LAK on r2SCAN geometries predicts that a Ga atom (bonded to 4 O; 3.49 Å from the defect) at interstitial H (charge -1; as H on metal; nearest metals Ga at 1.5 Å, In at 3.0 Å, Ga at 3.2 Å, Ga at 3.4 Å and Ga at 3.5 Å) in reduced-density amorphous InGaZnO4 (ρ = 4.75 g cm⁻³) (remark: such values missed their lab check; a learned potential made the glass; usually not the lowest form at this charge) has a NQCC C_Q for Ga-71 of 8.2 MHz.